Within r2SCAN+rVV10, Ti4IrNi3 (R-3m) (-1.6% biaxial strain in the (0001) plane) is found to have a DOS within ~0.2 eV of EF of 1.086 states/eV per atom, a strain energy of 5.452 meV per atom and an average of the two in-plane principal stresses (tension taken as positive) of -4.138 GPa.
Within rVV10, Ti2ZrSe2Te4 (P3m1) (+1.6% biaxial strain in the (0001) plane) is found to have a DOS within ~0.2 eV of EF of 0.771 states/eV per atom, a strain energy of 4.303 meV per atom and an average of the two in-plane principal stresses (tension taken as positive) of 1.384 GPa.
Within PBEsol, IrCo6 (R-3m) is found to have a DOS within ~0.2 eV of EF of 1.273 states/eV per atom, a spin polarization near EF of -43.18 % and a maximum site-projected spin moment of 1.721 μB.
LaZrAs2 (R-3m) was studied in SCAN, where its DOS within ~0.2 eV of EF equals 0.429 states/eV per atom and its Fermi-surface average of vF equals 5.685 10⁵ m/s.